DFT results

crystal; symmetry; system; method; formation energy [eV]
Rh₂Ga₅; P-1; neutral Ga on the Rh site, 28-atom cell, Rh-rich; SevenNet-l3i5 (machine-learned potential); 2.6
In5Al3P7Sb; Pm; neutral Al-on-In antisite (site 2 of 5), 32-atom cell, from the pure elements; PET-OMat-S (machine-learned potential); -0.8